First-principles data

hexagonal SiC [P6_3mc], stacking fault with Zhdanov notation (1,2) on (0001), 4H polytype, Zhdanov numbers counted towards the Si face, repeated every 48 Å; r2SCAN (remark: not checked against measurements; a shift away from the gap comes only from the repetition); theoretical narrowing of the energy gap Eg: -0.023 eV; ΔE_VBM (E_VBM minus that of the perfect crystal): 0.008 eV; conduction band minimum relative to that of the pristine bulk: 0.031 eV
GaN [P63mc], inversion domain boundary of the type IDB* on (10-10), repeated every 30 Å; HSE06 on r2SCAN geometries (remark: not checked against measurements; a shift away from the gap comes only from the repetition); theoretical narrowing of the energy gap Eg: -0.001 eV; ΔE_VBM (E_VBM minus that of the perfect crystal): 0.011 eV; conduction band minimum relative to that of the pristine bulk: 0.013 eV
cubic InP [F-43m], twin lamella with a thickness of 3d (d = interplanar spacing) on (111), both faces together, repeated every 51 Å; HSE06 on r2SCAN geometries (remark: not checked against measurements; a shift away from the gap comes only from the repetition); theoretical narrowing of the energy gap Eg: -0.006 eV; ΔE_VBM (E_VBM minus that of the perfect crystal): 0.007 eV; conduction band minimum relative to that of the pristine bulk: 0.013 eV
AlN [F-43m], extrinsic stacking fault on (111), repeated every 48 Å; r2SCAN (remark: not checked against measurements); theoretical narrowing of the energy gap Eg: 0.134 eV; ΔE_VBM (E_VBM minus that of the perfect crystal): 0.128 eV; conduction band minimum relative to that of the pristine bulk: -0.007 eV
cubic ZnTe [F-43m], APB on (110), after sliding sideways from the ideal structure, under 3% compressive strain along the plane's normal, counting the work against that constant stress, repeated every 30 Å; r2SCAN (remark: not checked against measurements); theoretical narrowing of the energy gap Eg: 0.979 eV; ΔE_VBM (E_VBM minus that of the perfect crystal): 0.508 eV; conduction band minimum relative to that of the pristine bulk: -0.471 eV
cubic ZnSe [F-43m], twin lamella with a thickness of 3d (d = interplanar spacing) on (111), both faces together, repeated every 59 Å; r2SCAN (remark: not checked against measurements; a shift away from the gap comes only from the repetition); theoretical narrowing of the energy gap Eg: -0.003 eV; ΔE_VBM (E_VBM minus that of the perfect crystal): 0.004 eV; conduction band minimum relative to that of the pristine bulk: 0.008 eV
hexagonal InN [P6_3mc], IDB* inversion domain boundary on (11-20), repeated every 30 Å; r2SCAN (remark: not checked against measurements; a shift away from the gap comes only from the repetition); theoretical narrowing of the energy gap Eg: -0.008 eV; ΔE_VBM (E_VBM minus that of the perfect crystal): 0.004 eV; conduction band minimum relative to that of the pristine bulk: 0.012 eV
hexagonal InAs [P6_3mc], (11-20) PSF, with a shift of 1/2[1-101], repeated every 30 Å; r2SCAN (remark: not checked against measurements; a shift away from the gap comes only from the repetition); theoretical narrowing of the energy gap Eg: 0.028 eV; ΔE_VBM (E_VBM minus that of the perfect crystal): 0.042 eV; conduction band minimum relative to that of the pristine bulk: 0.014 eV
cubic AlSb [F-43m], APB on (110), after sliding sideways from the ideal structure, repeated every 30 Å; TASK on r2SCAN geometries (remark: not checked against measurements); theoretical narrowing of the energy gap Eg: 0.503 eV; ΔE_VBM (E_VBM minus that of the perfect crystal): 0.394 eV; conduction band minimum relative to that of the pristine bulk: -0.110 eV
InSb [F-43m], antiphase boundary on (110), after sliding sideways from the ideal structure, under 3% tensile strain along the plane's normal, counting the work against that constant stress, repeated every 31 Å; TASK on r2SCAN geometries (remark: not checked against measurements); theoretical narrowing of the energy gap Eg: 0.156 eV; ΔE_VBM (E_VBM minus that of the perfect crystal): 0.146 eV; conduction band minimum relative to that of the pristine bulk: -0.010 eV
hexagonal CdS [P6_3mc], (0001) I2 intrinsic stacking fault, repeated every 47 Å; TASK on r2SCAN geometries (remark: not checked against measurements); theoretical narrowing of the energy gap Eg: 0.032 eV; ΔE_VBM (E_VBM minus that of the perfect crystal): 0.009 eV; conduction band minimum relative to that of the pristine bulk: -0.024 eV
cubic AlAs [F-43m], (111) ISF, under 2% tensile biaxial strain in the plane, repeated every 46 Å; HSE06 on r2SCAN geometries (remark: not checked against measurements; a shift away from the gap comes only from the repetition); theoretical narrowing of the energy gap Eg: -0.028 eV; ΔE_VBM (E_VBM minus that of the perfect crystal): -0.002 eV; conduction band minimum relative to that of the pristine bulk: 0.026 eV
hexagonal ZnS [P6_3mc], IDB* inversion domain boundary on (11-20), after sliding sideways from the ideal structure, repeated every 30 Å; TASK on r2SCAN geometries (remark: not checked against measurements; a shift away from the gap comes only from the repetition); theoretical narrowing of the energy gap Eg: -0.021 eV; ΔE_VBM (E_VBM minus that of the perfect crystal): 0.002 eV; conduction band minimum relative to that of the pristine bulk: 0.023 eV
cubic CdTe [F-43m], (111) ISF, under 3% tensile strain along the plane's normal, counting the work against that constant stress, repeated every 43 Å; r2SCAN (remark: not checked against measurements; a shift away from the gap comes only from the repetition); theoretical narrowing of the energy gap Eg: -0.004 eV; ΔE_VBM (E_VBM minus that of the perfect crystal): 0.003 eV; conduction band minimum relative to that of the pristine bulk: 0.007 eV
BAs [F-43m], antiphase boundary on (112), mean of two inequivalent boundaries, repeated every 30 Å; TASK on r2SCAN geometries (remark: not checked against measurements); theoretical narrowing of the energy gap Eg: 0.628 eV; ΔE_VBM (E_VBM minus that of the perfect crystal): 0.135 eV; conduction band minimum relative to that of the pristine bulk: -0.492 eV
cubic GaP [F-43m], coherent twin interface on the (111) plane, a rotation twin, repeated every 34 Å; HSE06 on r2SCAN geometries (remark: not checked against measurements; a shift away from the gap comes only from the repetition); theoretical narrowing of the energy gap Eg: 0.003 eV; ΔE_VBM (E_VBM minus that of the perfect crystal): 0.011 eV; conduction band minimum relative to that of the pristine bulk: 0.009 eV
cubic GaAs [F-43m], APB on (110), after sliding sideways from the ideal structure, under 3% compressive strain along the plane's normal, counting the work against that constant stress, repeated every 29 Å; r2SCAN (remark: not checked against measurements); theoretical narrowing of the energy gap Eg: 0.251 eV; ΔE_VBM (E_VBM minus that of the perfect crystal): 0.241 eV; conduction band minimum relative to that of the pristine bulk: -0.011 eV
BN [F-43m], antiphase boundary on (110), after sliding sideways from the ideal structure, repeated every 30 Å; r2SCAN (remark: not checked against measurements); theoretical narrowing of the energy gap Eg: 1.309 eV; ΔE_VBM (E_VBM minus that of the perfect crystal): 1.251 eV; conduction band minimum relative to that of the pristine bulk: -0.059 eV
hexagonal ZnO [P6_3mc], (0001) I2 intrinsic stacking fault, under 3% compressive strain along the plane's normal, counting the work against that constant stress, repeated every 51 Å; HSE06 on r2SCAN geometries (remark: not checked against measurements); theoretical narrowing of the energy gap Eg: 0.103 eV; ΔE_VBM (E_VBM minus that of the perfect crystal): 0.059 eV; conduction band minimum relative to that of the pristine bulk: -0.044 eV; theoretical bandgap of the fault-free crystal: 2.648 eV
cubic PbS [Fm-3m], coherent (111) twin boundary with cations at the boundary plane, repeated every 31 Å; TASK on r2SCAN geometries (remark: not checked against measurements; a shift away from the gap comes only from the repetition); theoretical narrowing of the energy gap Eg: 0.011 eV; ΔE_VBM (E_VBM minus that of the perfect crystal): -0.044 eV; conduction band minimum relative to that of the pristine bulk: -0.054 eV
cubic Si [Fd-3m], (111) ISF, under 2% compressive biaxial strain in the plane, repeated every 44 Å; HSE06 on r2SCAN geometries (remark: not checked against measurements; a shift away from the gap comes only from the repetition); theoretical narrowing of the energy gap Eg: 0.022 eV; ΔE_VBM (E_VBM minus that of the perfect crystal): 0.067 eV; conduction band minimum relative to that of the pristine bulk: 0.046 eV
cubic BeSe [F-43m], coherent twin interface on the (111) plane, a rotation twin, repeated every 36 Å; r2SCAN (remark: not checked against measurements; a shift away from the gap comes only from the repetition); theoretical narrowing of the energy gap Eg: -0.043 eV; ΔE_VBM (E_VBM minus that of the perfect crystal): 0.008 eV; conduction band minimum relative to that of the pristine bulk: 0.052 eV
cubic C [Fd-3m], (111) ISF, repeated every 47 Å; r2SCAN (remark: not checked against measurements; a shift away from the gap comes only from the repetition); theoretical narrowing of the energy gap Eg: 0.012 eV; ΔE_VBM (E_VBM minus that of the perfect crystal): 0.046 eV; conduction band minimum relative to that of the pristine bulk: 0.034 eV
cubic BP [F-43m], shifted (110) antiphase boundary, repeated every 30 Å; r2SCAN (remark: not checked against measurements); theoretical narrowing of the energy gap Eg: 0.175 eV; ΔE_VBM (E_VBM minus that of the perfect crystal): 0.150 eV; conduction band minimum relative to that of the pristine bulk: -0.025 eV